B3LYP-D4/C-PCM with no outer waters gives aqueous [Sr(C2H4NO2)(H2O)7]⁺ (dodecahedral, singlet, ligand bound by 1 carboxyl O; ligand, in any protonation state: glycinate) a strontium–carboxyl oxygen bond length of 2.616 Å, a min. Sr–water bond length of 2.589 Å and a longest Sr–O(H2O) bond of 2.728 Å.